hydroxylated wurtzite ZnO(0001) (5.6 bridging OH/nm²), surface Zn atom (bonded to 4 O; 1.3 Å below the adsorbate-free surface's top heavy atom; Zn-O 1.98 to 2.10 Å) beside the adsorbed product of the step OH* + AcOH → OAc* + H2O, 0.92 nm⁻² coverage by r2SCAN ΔSCF on r2SCAN+rVV10 geometries (remark: the slab has an unscreened polarization field; the product may have lower forms) → final-state (screening) part of the Zn 2p3/2 shift (relative to the substrate's own line) 0.22 eV